Computed values

[v2-sregTM] vanadium iron aluminum silicide VFe4AlSi2 (space group R3m): DOS near EF (about ±0.4 eV) = 0.410 states/eV per atom
[r2SCAN+D3(BJ)] MoW3Se6Te2 (space group Pmm2), [010], [001] shear strain component = +6.75%: harmonic mean of the directional hole effective masses = 1.000 m0, energy relative to the unstrained structure = 4.432 meV/atom, tangential stress = 0.613 GPa
[r2SCAN+D3(BJ)] barium strontium bromide Ba2SrBr6 (space group P-62m): computed minimum direct band gap = 4.129 eV
[PBEsol+SOC] cerium silver gold silicide Ce2AgAuSi2 (space group P3m1) (remark: doubtful: the average over energy may be far from the value at the Fermi level itself, and can even change the other way): DOS near EF (about ±0.2 eV) = 2.941 states/eV per atom
[DFT-PBEsol] Hf-Zr-In-Al compound HfZrInAl (space group P4mm): ΔEf = -0.37 eV atom⁻¹
[DFT-r2SCAN] Sn3GeO8 (space group Pmmm): atomic volume = 11.5 Å³ per atom
[EAM (force field)] Ti4FeCo3 (space group I4/mmm), I4/mmm order with 50% unlike pairs: vt (polycrystal) = 2.441 km s⁻¹, ΘD (elastic) = 338.9 K
[MACE-MPA-0 (machine-learned potential)] Cu-Fe-Co compound Cu3Fe2Co (space group Pm), external pressure of 2 GPa (remark: doubtful): atomic volume = 11.6 Å³ per atom
[HISS] C6H10S2 (space group P2_1/c), +1.5% biaxial strain in (001), no Poisson relaxation: computed minimum direct band gap = 5.389 eV, harmonic mean of the directional hole effective masses = 1.607 m0
[r2SCAN+D3(BJ)] Sc2GeCl2 (space group R-3m): ΔEf = -1.79 eV atom⁻¹
[DFT-r2SCAN] Ca-Au-Mg compound Ca5Au4Mg (space group P4/mmm), uniaxially strained by +2.4% along [001]: cell length a = 3.621 angstrom, lattice parameter c = 19.24 angstrom, crystallographic density Dx = 6.665 g cm⁻³, mean nearest-neighbour distance = 3.154 angstrom, shortest Au nearest-neighbour distance = 3.087 angstrom, longest Au–X distance (X = first-shell neighbor) = 3.163 angstrom
[DFT-PBEsol] Au3PdNaC6N6 (space group P312), external pressure of 8 GPa: atomic volume = 13.5 Å³ per atom
[optB88-vdW] ScCuBrI3 (space group P1) (remark: doubtful: it includes the strain energy of another functional's geometry): ΔEf = -1.42 eV atom⁻¹
[r2SCAN+D3(BJ)] As2SSe2 (space group R-3m): computed bandgap = 0.62 eV [expt.: As2SSe2 (amorphous): optical gap 1.62 eV (298 K, photon energy where absorption coefficient is about 8 cm-1, optical transmission)]
[SCAN0] C4H10N4O2 (space group P21/c), +5.4% shear strain between [010] and [001]: computed minimum direct band gap = 6.808 eV
[evGW@r2SCAN] magnesium cadmium zinc oxide Mg2CdZnO4 (space group P3m1): computed minimum direct band gap = 2.923 eV